Computed values

pristine Cu(111), surface Cu atom (bonded to 9 Cu; level with the surface's top heavy atom; one of 16 alike); r2SCAN ΔSCF on r2SCAN+rVV10 geometries; Cu 2p3/2 core-electron binding energy (CEBE) from EF on a scale anchored to one measured line 932.48 eV; Cu 2p3/2 chemical shift referenced to the substrate's own Cu 2p3/2 line -0.32 eV; initial-state Cu 2p3/2 chemical shift referenced to the substrate signal -0.40 eV; core-hole screening contribution to the Cu 2p3/2 BE shift relative to the substrate signal 0.08 eV